DFT results

r²SCAN run on W replacing Si at the coherent interface between C54-TiSi₂(001) and O-terminated α-quartz SiO₂(0001), one solute atom per 0.59 nm², matched at 1:1 surface cells, rotated by 0.1°, SiO2 strained by -2.9% and -3.4%, with a the shortest axis and c the longest (remark: not checked against measurements; an idealized interface, with no sites tried inside the SiO2; may not be fully relaxed) finished: segregation energy from a substitutional site in bulk TiSi2 (negative if bound) (most stable site) = -1.34 eV